| Formula | Symmetry | System | Functional | Remark | Result |
|---|---|---|---|---|---|
| Ta5Nb4Pt | P4/mmm | (110) surface, 9.3 Å film | hybrid DFT (HSE06) | - | mean density of states in a window of roughly ±0.2 eV centred on E_F 0.742 states/eV per atom |
| Rb2TiBrCl5 | I4mm | - | DD-r²SCANH | - | theoretical band gap 4.6 eV |
| Cd3ZnTe4 | I-42m, No. 121 | - | DFT (PBEsol) | - | formation energy per atom -0.4 eV per atom |
| K2Ag2TiSe4 | C222, No. 21 | calcium substitutional on potassium (Ca_{K}), 1 in every 8 substituted | DFT (LDA) | - | net spin magnetization integrated over the cell 0.987 μB; largest on-site spin moment 0.330 μB |
| Cs2PbF2Cl2 | I4/mmm, No. 139 | (100) facet, 7.3 Å slab | DFT (r2SCAN) | - | electron affinity 1.3 eV |
| V2W7 | P-3m1, No. 164 | - | PET-MAD-S 1.6 (machine-learned potential) | - | formation energy per atom -0.1 eV per atom |
| CaRh3GaGe | P-6m2, No. 187 | neutral calcium vacancy defect (Vac_{Ca}), cell size N_atoms = 36 | DFT (PBEsol) | - | mean density of states in a window of roughly ±0.4 eV centred on E_F 0.548 states/eV per atom |
| Na3MoCl6 | P-31c | neutral Cl vacancy, 40-atom cell | BEEF-vdW | - | theoretical maximum bandgap in the neighbourhood of the Fermi energy 0.769 eV; theoretical HOMO-LUMO gap 0.769 eV |
| Co5Si | P4/mmm, No. 123 | (110) facet, 5.4 Å slab | DFT (r2SCAN) | doubtful: it includes the strain energy of another functional's geometry | specific surface energy 2.1 J/m^2 |
| ZrSn3S7Se | P3m1, No. 156 | neutral lithium at an interstitial site (Li_{i}), 36-atom cell, μ_i = μ_i(pure element) | r²SCAN-L | doubtful: it includes the strain energy of another functional's geometry | energy of formation -1.4 eV |
| Pd3Au5 | Cmmm, No. 65 | - | rSCAN | doubtful: it includes the strain energy of another functional's geometry | formation energy per atom -0.1 eV per atom |
| PdTeI2 | P21/m, No. 11 | 2D sheet, thickness 1 layer | PBEsol+DMFT | - | largest paramagnetic-state d-shell local moment at long times 0.000 μB; max. d-shell μ_inst 0.712 μB |
| Sc5RuAl4 | P4/mmm, No. 123 | (110) facet, 9.3 Å slab | DFT (r2SCAN) | - | specific surface energy 1.6 J/m^2 |
| ScAgSe2 | P212121 | (001) surface, 19.6 Å film | DFT (PBEsol) | - | electron affinity 5.1 eV |
| TbRu2P2 | I4/mmm, No. 139 | (100) facet, 4.0 Å slab | DFT (PBEsol) | - | mean density of states in a window of roughly ±0.2 eV centred on E_F 1.953 states/eV per atom; spin polarization ratio near the Fermi energy -60.48 %; largest on-site spin moment 5.780 μB |
| GeSi4C4Sn | Cm, No. 8 | - | HSE12s | - | mean density of states in a window of roughly ±0.4 eV centred on E_F 0.081 states/eV per atom |
| 3R delafossite YCuO2 | - | cadmium substitutional on yttrium (Cd_{Y}), 1 in every 7 substituted | DFT (PBEsol) | - | net spin magnetization integrated over the cell 1 μB; largest on-site spin moment 0.103 μB |
| HfZr4Ag | P4/mmm, No. 123 | (110) facet, 8.8 Å slab | DFT (r2SCAN) | - | mean density of states in a window of roughly ±0.2 eV centred on E_F 1.479 states/eV per atom |
| Ba2MgZn3Al4 | P-4m2, No. 115 | - | BEEF-vdW | - | mean density of states in a window of roughly ±0.4 eV centred on E_F 0.535 states/eV per atom |
| FeCoHfSi2 | I-4m2 | - | PET-OMat-S (machine-learned potential) | without LO-TO splitting | highest phonon wavenumber at q = 0 (without LO–TO splitting) 498 cm^-1 |
| CBiO3 | R-3m, No. 166 | 2D sheet, thickness 1 layer | r²SCAN+D3(BJ) | - | VBM depth below vacuum 5.6 eV |
| β-MoGe2 | - | lead substitutional on germanium (Pb_{Ge}), 1 in every 18 substituted | hybrid DFT (HSE06) | doubtful: the average over energy may be far from the value at the Fermi level itself, and can even change the other way | mean density of states in a window of roughly ±0.4 eV centred on E_F 0.122 states/eV per atom |
| Ni5Ga4Al | P4/mmm, No. 123 | (110) facet, 4.1 Å slab | DFT (r2SCAN) | - | mean density of states in a window of roughly ±0.2 eV centred on E_F 0.650 states/eV per atom |
| La6Sn3O2 | I4/mmm, No. 139 | (101) facet, 14.3 Å slab | BEEF-vdW | - | work function φ 2.6 eV |